First-principles data

Al5NP4 [R3m] / PET-OMAD-S+D3(BJ) (machine-learned potential) / elastic stiffness coefficient c44: 38.25 GPa / Poisson's ratio (Voigt–Reuss–Hill average): 0.315 / Vickers hardness HV from an empirical formula: 6.260 GPa / polycrystalline longitudinal sound velocity: 7.781 km/s / polycrystalline shear wave velocity: 4.045 km/s / θD from the mean sound velocity: 515.4 K
YHI2 [P63/mmc] / rVV10 (remark: without LO-TO splitting) / highest-frequency Γ mode without LO–TO splitting: 883 cm-1
PbSi3Ge4 [R3m] / rev-vdW-DF2 / average volume per atom: 24.7 Å^3/atom
SnSrF6 [Fm-3m] / PBEsol / static dielectric constant κ: 4.6